First-principles data

With DFT-PBE, we obtain for PbSi4C5 in I-4 an orientationally averaged effective hole mass (harmonic average) of 0.506 m_e.
With DFT-PBEsol, we obtain for a freestanding sheet of PtTe2 an orientationally averaged effective hole mass (harmonic average) of 0.458 m_e.
Calculations on Rh2O3(II)-type In2O3 (+1% biaxial strain in the (001) plane) with DFT (r2SCAN) (remark: doubtful) yield an orientationally averaged effective hole mass (harmonic average) of 2.598 m_e.
Calculations on AlB7N8 in Pmm2, #25 (at 2 GPa) with PBE+D3(BJ) yield an orientationally averaged effective hole mass (harmonic average) of 1.255 m_e.
With DFT-PBEsol, we obtain for elpasolite Cs2NaLaCl6 in Fm-3m (remark: doubtful) an orientationally averaged effective hole mass (harmonic average) of 2.069 m_e.
Calculations on Na2TaNbO6 in R3, #146 with DFT-PBEsol (remark: doubtful) yield an orientationally averaged effective hole mass (harmonic average) of 4.653 m_e.
Calculations on LaLuAl2O6 in I-42m, #121 (at 6 GPa) with DFT-PBE yield an orientationally averaged effective hole mass (harmonic average) of 1.082 m_e.
Calculations on Li7TaO6 in R3, #146 (+1.5% biaxial strain in the (0001) plane, other dimensions held) with DFT-PBE yield an orientationally averaged effective hole mass (harmonic average) of 1.202 m_e, a strain energy Es of 2.744 meV per atom and a ⟨σ∥⟩ (tension positive) of 2.982 GPa.
Calculations on LaSc3O6 in P3m1, #156 with DFT (r2SCAN) yield an orientationally averaged effective hole mass (harmonic average) of 1.583 m_e.
Calculations on Mg4SnSiO8 in P3m1, #156 (+1.5% uniaxial strain along [0001]) with DFT (LDA) yield an orientationally averaged effective hole mass (harmonic average) of 3.625 m_e, a strain energy Es of 2.149 meV per atom and a uniaxial stress (tension positive) of 4.192 GPa.
Calculations on Sc2In2AlN5 in Cm with DFT-PBE (remark: doubtful) yield an orientationally averaged effective hole mass (harmonic average) of 0.726 m_e.
Calculations on SrAl2ZrO6 in I-42m, #121 with DFT (r2SCAN) yield an orientationally averaged effective hole mass (harmonic average) of 1.015 m_e.